{"formula": "η-Hf3N2", "xc": "r2SCAN", "bare plasma frequency ω_pl [eV]": 3.56, "square root of the mean-square Fermi velocity [×10⁵ m/s]": 5.22, "ρ_0 × λ [×10⁻¹⁶ Ω m²]": 20.8, "plasma frequency along the direction where it is lowest [eV]": 3.22, "ħω_p (max) [eV]": 4.15, "product of bulk resistivity and mean free path (ρ_0λ) along the optimal axis [×10⁻¹⁶ Ω m²]": 16.9}
{"formula": "tetragonal PdPtTi2Zn4", "sg": "P-4m2", "xc": "r2SCAN", "bare plasma frequency ω_pl [eV]": 2.69, "square root of the mean-square Fermi velocity [×10⁵ m/s]": 2.86, "ρ_0 × λ [×10⁻¹⁶ Ω m²]": 23.2, "plasma frequency along the direction where it is lowest [eV]": 2.55, "ħω_p (max) [eV]": 2.76, "product of bulk resistivity and mean free path (ρ_0λ) along the optimal axis [×10⁻¹⁶ Ω m²]": 21.3}